Compound & Space group & Case & Functional & Remark & Electron effective mass m* [mₑ] \\
\hline
ordered Ba$_{0.5}$Sr$_{0.5}$TiO$_3$ & I4mm, no. 107 & carriers: electrons & HSE06 with spin-orbit coupling where it matters, over all directions & - & 0.65 \\
Sr$_5$Ge$_2$N$_6$ & C2/c, no. 15 & - & r²SCAN+rVV10, without spin-orbit coupling, over all directions & - & 0.31 \\
ScBiO$_4$ & Cmmm, no. 65 & - & r²SCAN+rVV10 & - & 0.27 \\
MgCdTe2 & P-4m2 & - & r²SCAN, over all directions & - & 0.17 \\
YAl3N4 & Cm & - & r²SCAN, over all directions & - & 0.30 \\
BaZnO2 & P3121 & - & HSE06 with spin-orbit coupling where it matters, over all directions & - & 0.40 \\
In$_2$Ba$_3$O$_6$ & I4/mmm, no. 139 & - & r²SCAN, without spin-orbit coupling, over all directions & - & 0.39 \\
Al$_2$GaN$_3$ & Cm, no. 8 & - & HSE06 with spin-orbit coupling where it matters, over all directions & - & 0.28 \\
Pr3GaO6 & Cmc21 & - & HSE06 with spin-orbit coupling where it matters, over all directions & without spin-orbit coupling & 0.49 \\
La2ZnPdO6 & R-3 & - & HSE06 with spin-orbit coupling where it matters, over all directions & - & 1.08 \\
MgZn4S5 & P3m1 & - & r²SCAN, without spin-orbit coupling, over all directions & - & 0.22 \\
HfZnF$_6$ & Fm-3m, no. 225 & - & r²SCAN+rVV10 & - & 0.59 \\
CrPrCaO$_4$ & Cmc2$_1$, no. 36 & - & r²SCAN+rVV10 & - & 0.83 \\
ordered ZnGe$_{0.5}$Si$_{0.5}$N$_2$ & P2$_1$, no. 4 & - & HSE06 with spin-orbit coupling where it matters, over all directions & - & 0.29 \\
rhombohedral cadmium metatitanate & - & - & HSE06 with spin-orbit coupling where it matters, over all directions & - & 2.01 \\
In2Ge2O7 & Fd-3m & - & HSE06 with spin-orbit coupling where it matters, over all directions & - & 0.24 \\
zinc orthosilicate (Zn$_2$SiO$_4$) & Pbca, no. 61 & carriers: electrons & HSE06 with spin-orbit coupling where it matters, over all directions & - & 0.38 \\
Cu$_2$BaSiS$_4$ & P3$_1$21, no. 152 & - & r²SCAN & - & 0.29 \\
manganese bismuth selenide (Bi$_2$MnSe$_4$) & R-3m, no. 166 & - & r²SCAN+rVV10 & - & 0.19 \\
TaIrO$_4$ & I4$_1$md, no. 109 & - & r²SCAN+rVV10, without spin-orbit coupling, over all directions & - & 2.22 \\
AgW2SbO8 & C2/m & - & r²SCAN+rVV10 & - & 7.48 \\
ZrSi$_2$O$_6$ & C2/c, no. 15 & - & HSE06 with spin-orbit coupling where it matters, over all directions & - & 6.81 \\
tungsten dinitride (WN$_2$) & P6$_4$22, no. 181 & - & r²SCAN, without spin-orbit coupling, over all directions & - & 0.31 \\
alpha-silver gallate & R-3m, no. 166 & - & HSE06 with spin-orbit coupling where it matters, over all directions & - & 0.37 \\
ZnBa$_2$Si$_2$O$_7$ & C2/c, no. 15 & - & r²SCAN+rVV10 & - & 0.44 \\
pseudowollastonite-type strontium metasilicate & - & - & HSE06 with spin-orbit coupling where it matters, over all directions & - & 0.47 \\
ordered Mg$_{0.5}$Zn$_{0.5}$S & P-4m2, no. 115 & - & r²SCAN, without spin-orbit coupling, over all directions & - & 0.25 \\
Zn3Mo2O9 & P21/m & - & HSE06 with spin-orbit coupling where it matters, over all directions & - & 5.03 \\
Sr3SiO5 & I4/mcm & - & r²SCAN, without spin-orbit coupling, over all directions & - & 0.47 \\